Simulation summary

K substituting for Rb (next to 1 S and 5 Se) in Rb2Sb2SSe3 (space group P1) (1 in 8) was studied in MN12-SX, where its calculated largest spacing between adjacent energy levels near the Fermi level equals 1.895 eV and its calculated gap between the highest occupied and lowest unoccupied levels equals 1.895 eV.

Within DFT-HSE06, Ga substituting for Al in MgZrIrAl (space group F-43m) (25% Ga) is found to have a calculated largest spacing between adjacent energy levels near the Fermi level of 1.396 eV and a calculated gap between the highest occupied and lowest unoccupied levels of 1.396 eV.

Within DFT-PBEsol, the point defect Au_Si (site 3 of 3) in HP2-SiS2 (site fraction 1/12) is found to have a calculated largest spacing between adjacent energy levels near the Fermi level of 2.163 eV and a calculated gap between the highest occupied and lowest unoccupied levels of 0.098 eV.

ZrCl2I2 (space group P2/c, no. 13) was studied in HSEsol, where its calculated largest spacing between adjacent energy levels near the Fermi level equals 2.987 eV and its calculated gap between the highest occupied and lowest unoccupied levels equals 2.987 eV.